Calculated properties

Crystal	Case	Method	Remark	Carbon 1s ionisation energy referred to the adsorbate-free surface's vacuum level after calibration against a single measured line [eV]
(0001) surface of α-quartz (SiO2) with 9.7 geminal silanol groups per nm²	C atom (bonded to 3 H and Al; one of 3 alike) of intact adsorbed AlMe3, adsorbed at an areal density of 0.70/nm²	r2SCAN ΔSCF on r2SCAN+rVV10 geometries	its lab check passed, but had no case like this	288.30